Formula & Case & Method & Remark & Result \\
\hline
Cu(CF3C(O)CC(CF3)O)(vtms) adsorbed on Al/Cu-terminated θ-CuAl2(101) & vtms: vinyltrimethylsilane, SiC5H12 & rev-vdW-DF2 & a bond is so stretched that an adsorbate may be little more than its pieces & longest C-C bond length within the adsorbate 1.53 Å; longest C-Si bond length within the adsorbate 1.90 Å; longest O-C bond length within the adsorbate 1.35 Å; longest C-F bond length within the adsorbate 1.37 Å \\
Zr(CH3C(CH2)CH3)Cl3 adsorbed on Al-terminated D023-ZrAl3(110) & - & rev-vdW-DF2 & - & longest C-C bond length within the adsorbate 1.56 Å; longest Zr-Cl bond length within the adsorbate 2.56 Å \\